Computed values

* Ti6NO2 (space group #162): hybrid DFT (HSE06) density of states N(E) averaged over approximately EF ± 0.4 eV 0.450 states/eV per atom
* Cd3Zn4S3Te4 (space group #160), As(Te) defect (next to 1 Cd and 3 Zn), 1/12 substitution: DFT (r2SCAN) (remark: doubtful) net magnetic moment of the simulation cell (spin only) 0.264 μ_B, highest spin moment of any atom 0.073 μ_B
* Hf2Ru (space group P4/mmm): DFT (PBEsol) formation energy from the elements -0.48 eV atom⁻¹
* BaLaCuS2Se (space group Cmcm), neutral Cu-on-S antisite, 36-atom cell, from the pure elements: r2SCAN+D3(BJ) energy of formation 5.63 eV
* FeCoNi3 (110) (space group #107), t_film = 3.5 Å: r2SCAN+rVV10 density of states N(E) averaged over approximately EF ± 0.2 eV 1.006 states/eV per atom, spin polarisation near the Fermi level -70.65 %, highest spin moment of any atom 3.276 μ_B
* K4NaLiP2 (space group #12): DFT (PBEsol) electron effective mass m* 0.16 m_e
* NaLi3PtO4 (space group #8): MACE-MPA-0 (machine-learned potential) isotropic aggregate VS 2.215 km/s, elastic-constant Debye temperature TD 321.8 K
* Pt3NiSe8 (space group #166): HSE06+D3(BJ) density of states N(E) averaged over approximately EF ± 0.4 eV 0.120 states/eV per atom
* RuRh7Pt4 (space group #164): HISS density of states N(E) averaged over approximately EF ± 0.4 eV 0.876 states/eV per atom
* ZrSnPt3Se10 (space group P3m1): vdW-DF2 density of states N(E) averaged over approximately EF ± 0.4 eV 0.200 states/eV per atom
* YbNi2As2 (space group Fmmm): DFT (PBEsol) (remark: doubtful: it relaxed to a cell whose proportions differ from the given one's by over 8%) cell volume per atom 15.5 Å³ per atom
* Cu4HfZrSe6 (space group #6): PET-OMat-S+D3(BJ) (machine-learned potential) formation energy from the elements -0.67 eV atom⁻¹
* La4PSb2As (space group Cmmm): SevenNet-l3i5 (machine-learned potential) isotropic aggregate VS 2.249 km/s, elastic-constant Debye temperature TD 235.0 K
* Ti2CoPd (space group #65): DFT (r2SCAN) cell volume per atom 14.1 Å³ per atom
* ZrTiNbN3 (110) (space group #107), t_film = 8.8 Å: DFT (r2SCAN) WF 2.59 eV
* BeZn2STe2 (space group #186): HSE12+SOC theoretical bandgap energy 1.44 eV
* V4AuC2S (space group #187), neutral v(S) defect, supercell size: 32 atoms: DFT (r2SCAN) average nearest-neighbor outward relaxation at the defect site 0.041 angstrom, maximum change in position of a host atom 0.046 angstrom
* Fe12B5Si (space group Immm), neutral Si-on-Fe antisite (14-fold site), 36-atom cell: OFR2 (remark: doubtful: the cells may differ in a second way, such as a distortion that only some of them made, so their differences needn't come from the stated change) density of states N(E) averaged over approximately EF ± 0.4 eV 0.731 states/eV per atom, spin polarisation near the Fermi level -29.78 %, net magnetic moment of the simulation cell (spin only) 44.36 μ_B, highest spin moment of any atom 2.426 μ_B
* CeOsSi3 (100) (space group #107), t_film = 8.3 Å: r2SCAN+rVV10 (remark: doubtful: it includes the strain energy of another functional's geometry) γ_surf 1.79 J/m2
* Pd8InAl2 (space group #2), neutral V(Pd) defect (next to 3 Al, 1 In and 9 Pd), supercell size: 33 atoms: HISS density of states N(E) averaged over approximately EF ± 0.4 eV 0.258 states/eV per atom
* Lu3ScNb4Si4 (space group I4mm): DFT (r2SCAN) density of states N(E) averaged over approximately EF ± 0.4 eV 0.707 states/eV per atom, ΔH_mix relative to ScNbSi (P4/nmm) and LuNbSi (P4/nmm) 2.755 meV/atom
* Mo2GaC (11-20) (space group #160), t_film = 4.5 Å: HSE12 (remark: doubtful: it includes the strain energy of another functional's geometry) γ_surf 2.47 J/m2
* ScPdCu (space group Cmcm), (100) surface, 4.2 Å film: DFT (PBEsol) WF 4.21 eV
* Mg3La3PdIn2, (10-10) thin film, thickness t ≈ 13 Å (ordered-cell indices), Sn substitution at the outermost In sites: DFT (PBEsol) density of states N(E) averaged over approximately EF ± 0.2 eV 0.943 states/eV per atom
* Mg2AsSb3 (space group #36): HSE12s theoretical bandgap energy 0.35 eV
* Hf3TiSe8 (space group P2/m), sheet, 1 layer: rVV10 cleavage energy 0.39 J/m2
* HfFeIrGa (110) (space group #216), t_film = 6.5 Å: hybrid DFT (HSE06) (remark: doubtful: this k-mesh is coarse for a metal) WF 4.45 eV
* K2HSBr (010) (space group #11), t_film = 7.2 Å: DFT (PBEsol) ionization potential 4.80 eV
* Ta4Co3Ru5Al4 (space group P-43m): r2SCAN+SOC total magnetic moment per atom 0.19 μB per atom
* TlInTiF6 (space group Cm), S substituting for F (site 3 of 4), 1 in 24: DFT (PBEsol) net magnetic moment of the simulation cell (spin only) 1 μ_B, highest spin moment of any atom 0.201 μ_B
* NiBiF5 (space group C2/c), Al substituting for Ni, 1 in 4: BEEF-vdW (remark: not the ground state) net magnetic moment of the simulation cell (spin only) 5 μ_B, highest spin moment of any atom 1.490 μ_B
* Hf2B3 (space group #63), Al(B) defect (site 3 of 3), 1/30 substitution: DFT (r2SCAN) density of states N(E) averaged over approximately EF ± 0.4 eV 0.258 states/eV per atom